Formula & Space group & System & Functional & Remark & Principal ⁶⁷Zn hyperfine value (smallest in size) [MHz] & Principal ⁶⁷Zn hyperfine value (middle in size) [MHz] & Principal ⁶⁷Zn hyperfine value (largest in size) [MHz] \\
\hline
InGaZnO4 & P2/m & vacant gallium site, Ga and Zn ordered in rows, charge 0, spin 1/2, about C1 symmetry, nucleus: Zn with 5 O at 1.95 to 2.24 Å, 2.94 Å from the atom with the most spin & HSE06 & the state is in doubt; the isotropic part lacks core polarization & -5.70 & -6.22 & -7.19 \\